First-principles data

HSE06-D3//r2SCAN+rVV10 run on NbCl5 on partially silylated alpha-cristobalite SiO2(101) with 2.4 OSiMe3 and 2.4 OH per nm², coverage 0.61 per nm², intact (remark: not checked against measurements; distant slab atoms move, so it may depend on the cell's size; one of several forms of this termination) finished: adsorption energy, defined as E(adsorbate/surface) − E(surface) − E(free adsorbate) = -0.91 eV